DFT results

HSE06 predicts that Bi2SnS4 in R-3m has a computed minimum direct band gap of 1.12 eV, a computed electronic band gap Eg with SOC included of 0.50 eV and a computed direct gap Eg,dir with spin-orbit coupling included of 0.62 eV. In the lab, Bi2SnS4 (hexagonal) shows a band gap of 0.54 eV.
HSE06 gives BaHo2PdO5 in P4/mbm (remark: 4f levels left out) a computed minimum direct band gap of 4.00 eV.
HSE06 predicts that Li2VHO2 in P-3m1 has a computed minimum direct band gap of 2.98 eV.
HSE06 gives PbIrCl6 in P-1 a computed minimum direct band gap of 1.07 eV.
HSE06 predicts that AgCu2Cl6 in P-1 has a computed minimum direct band gap of 1.79 eV.
HSE06 predicts that C12H6N18ORb2 in C2/c has a computed minimum direct band gap of 4.68 eV and a computed electronic band gap Eg with SOC included of 4.68 eV.
HSE06 predicts that BaMg2MnH8 in P-3m1 has a computed minimum direct band gap of 2.94 eV.
HSE06 predicts that C28H40N2 in P-1 has a computed minimum direct band gap of 3.48 eV and a computed electronic band gap Eg with SOC included of 3.48 eV.
HSE06 predicts that SmTaO4 in C2/c (remark: 4f levels left out) has a computed minimum direct band gap of 5.89 eV, a computed electronic band gap Eg with SOC included of 5.68 eV and a computed direct gap Eg,dir with spin-orbit coupling included of 5.85 eV. In experiments on it, the optical gap is 3.68 eV (diffuse reflectance).
HSE06 predicts that MgPoO3 in Pnma has a computed minimum direct band gap of 4.29 eV, a computed electronic band gap Eg with SOC included of 3.61 eV and a computed direct gap Eg,dir with spin-orbit coupling included of 3.69 eV.
HSE06 gives LaAuS2 in C2/m a computed minimum direct band gap of 2.32 eV, a computed electronic band gap Eg with SOC included of 2.23 eV and a computed direct gap Eg,dir with spin-orbit coupling included of 2.27 eV.
HSE06 predicts that BiAlGeO5 in C2/c has a computed minimum direct band gap of 3.73 eV, a computed electronic band gap Eg with SOC included of 3.31 eV and a computed direct gap Eg,dir with spin-orbit coupling included of 3.33 eV.
HSE06 predicts that Li2PuF8 in C2/m has a computed minimum direct band gap of 2.70 eV.
HSE06 gives Rb2Pd3US6 in Fmmm a computed minimum direct band gap of 1.79 eV.
r²SCAN gives CsPaPuO6 in Imma a computed minimum direct band gap of 0.71 eV and a computed electronic band gap Eg with SOC included of 0.70 eV.
HSE06 gives β-NH4LiSO4 in Pna21 a computed minimum direct band gap of 7.17 eV and a computed electronic band gap Eg with SOC included of 7.17 eV.